First-principles data

Task: estimate the HSE06 result for CsTmP4O12·6H2O [C2/c] (remark: 4f levels left out).
Answer: calculated bandgap energy 7.4 eV

Task: estimate the HSE06 result for Li2Sr3Zn2P4 [P-3m1].
Answer: calculated bandgap energy 1.2 eV